DFT results

Within DFT (LDA), Cu$_{2}$InAlO$_{4}$ in P2/m is found to have a Hill-averaged shear modulus G$_{H}$ of 57.86 GPa, an E$_{VRH}$ of 155.9 GPa and a ν$_{VRH}$ of 0.348.
Ga4AlP4Sb in Cm was studied in SevenNet-l3i5 (machine-learned potential), where its Hill-averaged shear modulus G$_{H}$ equals 36.02 GPa, its E$_{VRH}$ equals 91.74 GPa, its highest Γ-point phonon frequency of the simulation cell equals 404.1 1/cm, its ν$_{VRH}$ equals 0.273, its empirical Vickers hardness estimate equals 5.439 GPa and its longitudinal wave velocity of the polycrystalline aggregate equals 5.316 km s⁻¹.
Within PET-OMat-S (machine-learned potential), TlInV$_{2}$O$_{6}$ in R3 is found to have a Hill-averaged shear modulus G$_{H}$ of 4.22 GPa, an E$_{VRH}$ of 10.93 GPa, a highest Γ-point phonon frequency of the simulation cell of 927.3 1/cm and a formation energy referenced to the R$\bar{3}$ phases of InVO$_{3}$ and TlVO$_{3}$ of -17.08 meV per atom.
Na$_{2}$TaNbO$_{6}$ in C2 was studied in SevenNet-l3i5 (machine-learned potential), where its Hill-averaged shear modulus G$_{H}$ equals 24.69 GPa, its E$_{VRH}$ equals 66.02 GPa, its highest Γ-point phonon frequency of the simulation cell equals 717.8 1/cm, its ν$_{VRH}$ equals 0.337, its longitudinal wave velocity of the polycrystalline aggregate equals 4.526 km s⁻¹ and its v$_{t}$ (polycrystal) equals 2.244 km s⁻¹.